| Crystal | Symmetry | Case | Method | Result |
|---|---|---|---|---|
| Ta₄AlC₃ | P6₃/mmc | substitutional W impurity at the Ta site (3-fold site), 12.5% W doping | vdW-DF2 | density of states within about 0.4 eV of the Fermi level 0.376 states/eV per atom |
| Pt₂AuTe₃ | P-3m1 | substitutional S impurity at the Te site, 1-in-18 replacement | optPBE-vdW | density of states within about 0.4 eV of the Fermi level 0.402 states/eV per atom |
| Ge7C | Pmm2 | - | DFT-PBEsol | density of states within about 0.4 eV of the Fermi level 0.093 states/eV per atom |
| LiCd₂La₃Pd₃ | Amm2 | - | DFT-PBEsol | density of states within about 0.4 eV of the Fermi level 0.691 states/eV per atom; energy of mixing from LiLaPd and CdLaPd in the P-62m structure 4.085 meV/atom |